At the HSE06 on r²SCAN geometries level, an O atom (bonded to 3 In and 1 Ga; 3.04 Å from the defect) (the higher in coupling of 2 such) at an O vacancy holding one H (charge +1; as H on metal; the missing O was bonded to 2 Ga and 1 Zn; nearest metals Ga at 1.8 Å, Ga at 2.1 Å, Zn at 2.7 Å, In at 3.6 Å and In at 3.9 Å) in amorphous InGaZnO4 with a low mass density of 5.24 g cm⁻³ (remark: such values missed their lab check; a learned potential made the glass) shows a C_Q (e²qQ/h) of ¹⁷O of 2.73 MHz.